Compound  Symmetry  System  Method  D(E) averaged from about 0.4 eV below to about 0.4 eV above E_F [states/eV per atom]
W2ReO9  Cmmm  neutral O vacancy (site 1 of 4), 24-atom cell  r2SCAN meta-GGA  0.244